According to r2SCAN+U, SrNi5Co2O14 (space group P-1) has a formation energy of -1.1 eV per atom.
According to DFT (r2SCAN), RbCa3Ge4 (space group Pmmn) has a bulk modulus of 30 GPa.
According to r2SCAN+U, Cu3Hf2Ta2O12 (space group Pn-3) has a volume of 12 Å³ per atom.
At the r2SCAN+rVV10 level, Pb2Bi2O4Se (space group I4/mmm) shows a bulk modulus of 49 GPa.
At the hybrid DFT (HSE06) level, Cs2B12H12 (space group Fm-3) shows a calculated band gap of 6.5 eV.
At the HSE06+D3 level, NaCuCdGeS4 (space group I-4) shows a volume of 21 Å³ per atom.
According to DFT (r2SCAN), the (11-20) hexagonal HfB2 surface has a surface energy of 3.8 J/m².
At the DFT (r2SCAN) level, Sc6Hf6Ti4C11 (space group R-3m) shows a density of 7.14 g/cm³, an energy above competing phases of 44 meV/atom, a cohesive energy of 6.92 eV/atom and a states at Fermi level of 0.23 per eV per atom.
According to DFT (r2SCAN), the (211) BaLa2O4 surface (space group Fd-3m) (remark: may be polar) has a surface energy of 0.9 J/m².
According to DFT (r2SCAN), the (211) Ba3SnGe3Se surface (space group Pnma) has a surface energy of 0.4 J/m².
At the hybrid DFT (HSE06) level, CsAlGeO4 (space group Pna21) shows a calculated least direct gap of 5.72 eV.
According to hybrid DFT (HSE06), zircon-type NbBO4 has a calculated band gap of 4.2 eV.